Calculated properties

* AlN, Zr at the Al position paired with Mg at the Al position, charge -1, spin 1/2, about Cs symmetry, nucleus: Al with 4 N at 1.84 to 1.90 Å, 3.25 Å from the atom with the most spin, mean of 2 alike: HSE06 hybrid DFT (remark: the isotropic part lacks core polarization) isotropic ²⁷Al hyperfine coupling a 14.4 MHz, axial ²⁷Al hyperfine coupling b (A∥ = a + 2b) 1.19 MHz
* α-Al2O3, Zr at the Al position paired with N at the O position, charge -1, spin 1/2, about C1 symmetry, nucleus: Al with 6 O at 1.84 to 2.00 Å, 3.47 Å from the atom with the most spin: r2SCAN on HSE06 geometries (remark: the isotropic part lacks core polarization) isotropic ²⁷Al hyperfine coupling a 25.3 MHz, axial ²⁷Al hyperfine coupling b (A∥ = a + 2b) 1.39 MHz